{"compound": "m-hafnium dioxide", "system": "complex of a substitutional niobium impurity at the hafnium site and a substitutional indium impurity at the hafnium site (Nb_Hf–In_Hf), charge +1, spin 1/2, about C1 symmetry, nucleus: Hf with 7 O at 2.04 to 2.20 Å, 2.14 Å from the atom with the most spin", "method": "HSE06", "atomic spin population (Voronoi partitioning) [electrons]": -0.013, "local s-channel spin population (PAW-sphere projection) [electrons]": -0.001, "p-projected spin magnetization within the atom's PAW sphere [electrons]": -0.001, "d-orbital spin population in the atom's PAW sphere [electrons]": -0.014}
{"compound": "4H-carborundum", "system": "complex of a substitutional vanadium impurity at the silicon site and a substitutional fluorine impurity at the carbon site, 4H polytype, charge -1, spin 3/2, on the hexagonal site of Si and the quasi-cubic site of C, about Cs symmetry, nucleus: F with 1 Si at 1.62 Å and 1 V at 1.97 Å, part of the defect, 1.97 Å from the atom with the most spin", "method": "HSE06", "atomic spin population (Voronoi partitioning) [electrons]": 0.071, "p-projected spin magnetization within the atom's PAW sphere [electrons]": 0.023}